Calculated properties

formula, space group, method, result
SnIr3O8, Immm, r2SCAN+rVV10, electronic DOS in a window of about ±0.4 eV centered on the Fermi energy 0.442 states/eV per atom
trigonal Zn2CdTe3, P3m1, HSE, computed minimum direct band gap 1.660 eV
monoclinic AlZnCsP2, C2/m, GGA-PBEsol, volume 25.2 Å³/atom
orthorhombic Cu3Co3Sb2, Amm2, PET-OMat-S (machine-learned potential), volume 13.6 Å³/atom